Ti2AlC MAX phase (space group P63/mmc), -1% uniaxial strain along [1-100]
functional: MS-PBEl
electronic density of states near the Fermi level (within about 0.2 eV): 0.343 states/eV per atom
ΔE vs. the undeformed cell: 1.333 meV atom⁻¹
applied uniaxial stress (σ > 0 for tension): -2.945 GPa